DFT results

Crystal  System  Theory  Remark  Mean ICOHP of the intact back bonds to Si before the modification (surface Si bonded to 1 Cl of the added atoms) [eV]  Mean ICOHP of the intact back bonds to Si after the modification (surface Si bonded to 1 Cl of the added atoms) [eV]
Si(111) with one H on every top Si atom after H→Cl exchange of 7.8 per nm²  1.15 nm² supercell  r2SCAN+rVV10  from a provisional projection  -5.55  -5.52